Calculated properties

* TiO2 in the anatase structure, C2/m phase, (101) film, biaxial strain of -3%: r2SCAN+rVV10 (remark: not checked against measurements) strain energy relative to the stress-free cell 56.4 meV per formula unit, mean in-plane stress (positive if tensile) -8.7 GPa